Calculated properties

Q: What does HSE06 on r²SCAN geometries give for GaN:Zn (P63mc, [Zn] = 1.2×10²¹ cm⁻³, 2.78% of Ga sites) (regularly spaced neutral dopants, constrained to the pristine r2SCAN cell, no SO coupling) (remark: not checked against measurements; its carriers are neither clearly free nor bound)?
A: The total magnetic moment per dopant is 1 μB, the site-projected magnetic moment of Zn is 0.04 μB and the magnetization on the sites adjacent to Zn is 0.41 μB.

Q: What does r2SCAN meta-GGA give for Ta-doped β-Ga2O3 (C2/m, 8.33% of Ga sites substituted, 3.2×10²¹ cm⁻³) (neutral dopant in a periodic supercell, site coordinated by 6 O, undoped r2SCAN lattice parameters, without SOC) (remark: not checked against measurements; dopant states pin the Fermi level, so the carrier count is an estimate)?
A: The total magnetic moment per dopant is 1.24 μB, the site-projected magnetic moment of Ta is 0.89 μB and the magnetization on the sites adjacent to Ta is 0.01 μB.

Q: What does r2SCAN meta-GGA give for 4H-SiC (P63mc) with Ga on 6.25% of the C sites (3.0×10²¹ cm⁻³) (periodic array of neutral dopants, site beside 4 Si (hexagonal), at the undoped r2SCAN lattice, site symmetry 3m, no spin-orbit coupling) (remark: not checked against measurements; another form is close in energy, and other methods may prefer it)?
A: The total magnetic moment per dopant is 0.34 μB, the site-projected magnetic moment of Ga is 0.10 μB and the magnetization on the sites adjacent to Ga is 0.07 μB.

Task: estimate the r2SCAN meta-GGA result for W-doped β-Ga2O3 (C2/m, 4.17% of Ga sites substituted, 1.6×10²¹ cm⁻³) (periodic supercell, dopant charge state q = 0, site next to 6 O, undoped r2SCAN cell parameters, site point group m, SOC not included) (remark: not checked against measurements; dopant states pin the Fermi level, so the carrier count is an estimate).
Answer: total magnetic moment per dopant 2.82 μB, site-projected magnetic moment of W 2.17 μB and magnetization on the sites adjacent to W 0.11 μB

Q: What does LAK on r²SCAN geometries give for SnO2 (P42/mnm) doped on the Sn site at an atomic ratio Bi/(Bi+Sn) of 6.25% (1.7×10²¹ cm⁻³) (regularly spaced neutral dopants, constrained to the pristine r2SCAN cell, no SO coupling) (remark: not checked against measurements; its carriers are neither clearly free nor bound)?
A: The total magnetic moment per dopant is 0.98 μB, the site-projected magnetic moment of Bi is 0.29 μB and the magnetization on the sites adjacent to Bi is 0.61 μB.

Q: What does LAK on r²SCAN geometries give for nitrogen-doped Si3Ge (P-4m2) containing 7.5×10²⁰ cm⁻³ of substitutional N_Si (2.08% of that sublattice) (ordered alloy, periodic array of neutral dopants, site beside 4 Si, at the undoped r2SCAN lattice, site symmetry m, no spin-orbit coupling) (remark: not checked against measurements)?
A: The total magnetic moment per dopant is 1 μB, the site-projected magnetic moment of N is 0.06 μB and the magnetization on the sites adjacent to N is 0.26 μB.

Q: What does HSE06 on r²SCAN geometries give for ZnO (P63mc) with Ti on 6.25% of the Zn sites (2.6×10²¹ cm⁻³) (periodic array of neutral dopants, at the undoped r2SCAN lattice, no spin-orbit coupling) (remark: not checked against measurements)?
A: The total magnetic moment per dopant is 1.2 μB, the site-projected magnetic moment of Ti is 0.89 μB and the magnetization on the sites adjacent to Ti is 0.01 μB.

Task: estimate the LAK on r²SCAN geometries result for heavily N-doped 4H-SiC (P6_3mc) with 6.25% substitution on the Si sublattice (3.0×10²¹ cm⁻³) (neutral dopant in a periodic supercell, quasi-cubic site with 4 C neighbors, undoped r2SCAN lattice parameters, C_s site symmetry, without SOC) (remark: not checked against measurements; another form is close in energy, and other methods may prefer it).
Answer: total magnetic moment per dopant 1 μB, site-projected magnetic moment of N 0.35 μB and magnetization on the sites adjacent to N 0.21 μB

Q: What does TASK on r²SCAN geometries give for R3m InGaZnO4 with 25% of the Ga atoms replaced by Nb (3.1×10²¹ cm⁻³) (Ga and Zn ordered into separate layers, periodic C_1h impurity centers in the neutral charge state, lattice vectors from r2SCAN before doping, SOC off) (remark: not checked against measurements; another form is close in energy, and other methods may prefer it; its carriers are neither clearly free nor bound)?
A: The total magnetic moment per dopant is 1.55 μB, the site-projected magnetic moment of Nb is 1.06 μB and the magnetization on the sites adjacent to Nb is -0.03 μB.

Task: estimate the TASK on r²SCAN geometries result for GaN:Zn (P63mc, [Zn] = 2.7×10²¹ cm⁻³, 6.25% of Ga sites) (regularly spaced neutral dopants, constrained to the pristine r2SCAN cell, no SO coupling) (remark: not checked against measurements).
Answer: total magnetic moment per dopant 0.46 μB, site-projected magnetic moment of Zn 0.04 μB and magnetization on the sites adjacent to Zn 0.29 μB

Task: estimate the LAK on r²SCAN+rVV10 geometries result for 2H-phase WS2 (P63/mmc) with 2.08% Cl-for-S substitution (dopant concentration 7.7×10²⁰ cm⁻³) (neutral dopants periodically arranged in the layered bulk, cell fixed to the undoped r2SCAN+rVV10 one, spin-orbit interaction omitted) (remark: not checked against measurements; its carriers are neither clearly free nor bound).
Answer: total magnetic moment per dopant 0.77 μB, site-projected magnetic moment of Cl 0.03 μB and magnetization on the sites adjacent to Cl 0.57 μB

Q: What does LAK on r²SCAN geometries give for GaN:Mg (P63mc, [Mg] = 2.7×10²¹ cm⁻³, 6.25% of Ga sites) (regularly spaced neutral dopants, constrained to the pristine r2SCAN cell, no SO coupling) (remark: not checked against measurements)?
A: The total magnetic moment per dopant is 0.39 μB, the site-projected magnetic moment of Mg is 0.01 μB and the magnetization on the sites adjacent to Mg is 0.23 μB.